Simulation summary

Within GGA-PBEsol, the band of the scissor of NH2 bonded to Al (3 modes per cell) at the reacting site before the step N-H* + Hf(NEtMe)4 → N-Hf(NEtMe)3* + HNEtMe on AlN(10-10), with one NH2 on each top Al and one H on each top N (0.9 nm² cell) (remark: not checked against measurements; rough, from few k-points) is found to have an integrated IR absorption intensity per cell, summed over both in-plane polarisations of 6.1 km/mol.
The band of the twist of GeH2 bonded to two Ge (mixed with the wag of GeH2 bonded to two Ge; 2 modes per cell) at the reacting site before the step H* + H* → H2(g) (with both atoms from the first of two neighbouring top atoms that aren't dimerised (GeH-H and GeH-H); each site atom also has an outer H) on Ge(001)-(2×1):H surface (cell area 2.6 nm²) was studied in rev-vdW-DF2 (remark: not checked against measurements), where its IR intensity per cell with the field normal to the surface equals 0.0 km/mol.
Within r2SCAN+rVV10, the band of the O-H stretch of hydrogen-bonded OH bonded to Si (the lower in wavenumber of 2 such; one mode per cell) at the reacting site before the step O-Hf(C5H5)(NMe2)2* → O-HfH(C5H5)(NMe2)* + MeN=CH2 (earlier: HfCp(NMe2)3 binds at O-H and loses NMe2 as HNMe2) on α-cristobalite SiO2(101) with a single-silanol density of 4.9 nm⁻² (cell area 1.6 nm²) (remark: not checked against measurements) is found to have an IR intensity per cell with the field normal to the surface of 860 km/mol.
The band of the bend of NH bonded to two Si (mixed with the Si-N stretch of NH2 bonded to Hf and Si; the 3rd highest in wavenumber of 4 such; one mode per cell) at the reacting site before the step N-HfCl3* + NH3 → N-HfCl2(NH2)* + HCl (earlier: HfCl4 binds at N-H and loses Cl as HCl) on β-Si3N4(0001) with NH2 and NH coverages of 6.0 and 6.0 nm⁻² (cell area 1.5 nm²) was studied in r2SCAN+rVV10 (remark: not checked against measurements; less sure, as it couples to atoms that were held), where its IR intensity per cell with the field normal to the surface equals 0.7 km/mol.
The band of the bend of OH bonded to two Al and Hf (the lower in wavenumber of 2 such; 2 modes per cell) at the reacting site after the step O-H* + HfCl4 → O-HfCl3* + HCl on surface-hydroxylated α-Al2O3(0001) with bridge-bonded OH at an areal density of 15.3 nm⁻² (cell area 1.4 nm²) was studied in rev-vdW-DF2 (remark: not checked against measurements; the product may have lower forms), where its IR intensity per cell with the field normal to the surface equals 11 km/mol.
Within r2SCAN+rVV10, the band of the wag of OH2 bonded to Zr (mixed with the rock of OH2 bonded to Zr; 3 modes per cell) on hydroxylated m-ZrO2(-111) with 2.3 terminal OH, 2.3 bridging OH and 2.3 adsorbed H2O per nm² (cell area 1.3 nm²) (remark: not checked against measurements) is found to have an IR intensity per cell with the field normal to the surface of 210 km/mol.
The band of the bend of OH bonded to Hf (one mode per cell) at the reacting site before the step O-H* + HfCl4 → O-HfCl3* + HCl on hydroxylated monoclinic HfO2(-111), with 2.3 terminal OH and 2.3 bridging OH per nm² (1.3 nm² cell) was studied in GGA-PBEsol (remark: not checked against measurements; rough, from few k-points), where its integrated IR absorption intensity per cell, summed over both in-plane polarisations equals 150 km/mol.
Within rev-vdW-DF2, the band of the in-plane vibration of H bonded to three W (the lower in wavenumber of 2 such; 2 modes per cell) at the reacting site after the step H2 → H* + H* (H2 dissociates at a bond to H) on clean W(110) (cell area 1.1 nm²) (remark: not checked against measurements; the product may have lower forms) is found to have an IR intensity per cell with the field normal to the surface of 0.0 km/mol.